crystal & symmetry & system & method & remark & result \\
\hline
sixfold-coordinated site on ScF₃(100) & - & reaction Sc(HCOO)2* + F* → Sc vacancy + ScF(HCOO)2(g) at a top Sc atom (originally bonded to 6 F), A = 1.62 nm² per surface cell & RPBE//r²SCAN+rVV10 & not checked against measurements; includes a rearrangement of the surface; the vacancy's form may be peculiar to r2SCAN+rVV10 & desorption energy of the etch product 3.71 eV \\
low-cristobalite SiO₂(101) carrying 4.9 single (Q³) SiOH groups per 100 Å² & - & reaction O-Zr(NEtMe)3* + H2 → O-ZrH(NEtMe)2* + HNEtMe (co-reactant's ligand exchange; following O-H* + Zr(NEtMe)4 → O-Zr(NEtMe)3* + HNEtMe; the grafted Zr is bonded to one O and one OH of the surface), lateral cell size 1.63 nm² & r²SCAN+rVV10 & - & H-N distance at the transition state (a bond that the reaction forms) 1.23 Å; Zr-H distance at the transition state (a bond that the reaction forms) 2.05 Å; H-H distance at the transition state (a bond that the reaction breaks) 1.12 Å; Zr-N distance at the transition state (a bond that the reaction breaks) 2.45 Å; lower bound on the transition state's imaginary frequency 564 cm-1 \\
interstitial H in amorphous Sn-Zn oxide (Sn:Zn = 1:1) & - & 155-atom sample no. 3, Fermi level at the conduction band minimum, against ½H2 & HISS & a learned potential made the glass; not checked against measurements; includes a lasting rearrangement of the glass & formation energy at the most stable site (charge -1, as a hydroxyl beside two trapped electrons) -0.97 eV \\
wurtzite GaN & P63mc & B on Ga's site next to interstitial N, charge +3, Cs symmetry, atom: the defect's B, with 3 N as neighbours & r2SCAN & - & on-site force constant (stiffest axis, with all other atoms held) 39.6 eV/Å²; on-site force constant (middle axis, with all other atoms held) 39.1 eV/Å²; on-site force constant (softest axis, with all other atoms held) 15.9 eV/Å² \\
zinc-blende indium(III) phosphide & - & complex formed by carbon replacing phosphorus and a phosphorus monovacancy, charge +1, spin 1/2, about Cs symmetry, nucleus: In with 4 P at 2.55 to 2.58 Å, 4.1 Å from the atom with the most spin & PBEsol on HSE06 geometries & this charge is never the stable one; the isotropic part lacks core polarization & isotropic ¹¹⁵In hyperfine coupling a 38.3 MHz; axial ¹¹⁵In hyperfine coupling b (A∥ = a + 2b) 3.71 MHz \\
vanadium aluminum carbide (V₂AlC) & P6₃/mmc, No. 194 & sodium replacing vanadium & PBEsol on r²SCAN geometries & not checked against measurements & solution energy (against bulk Na and bulk V) 4.31 eV \\
amorphous 1:3:6 indium-gallium-zinc oxide & - & Zn atom (bonded to 3 O and 1 H; to 4 O without the defect; 1.69 Å from the defect) at an O vacancy holding one H (charge +1; as H on metal; the missing O was bonded to 1 Ga and 3 Zn; nearest metals Zn at 1.8 Å, Zn at 1.8 Å, Zn at 2.7 Å, Zn at 2.9 Å and Ga at 2.9 Å) & LAK on r²SCAN geometries & such values missed their lab check; a learned potential made the glass; includes a lasting rearrangement of the glass & quadrupole coupling C_Q of ⁶⁷Zn -20.6 MHz \\
gaseous Te(NEt2)(OH) & - & name: (diethylamido)(hydroxo)tellurium & ωB97X-D3(BJ) & - & zero-point energy 4.183 eV \\